bixbyite In2O3 (space group #206), S-on-O substitution (S_O), neutral
functional: HSE06
dNN(S–In): 2.35 Å
spring constant for stretching between sulfur and the closest indium atom: 10.9 eV/Å²
distance between S and its 2nd closest neighboring In atom: 2.41 Å
bond-stretching force constant between sulfur and its 2nd closest indium atom: 8.2 eV/Å²
S–In distance (3rd nearest In atom): 2.43 Å
S–In bond-stretching force constant k (3rd closest In atom): 7.7 eV/Å²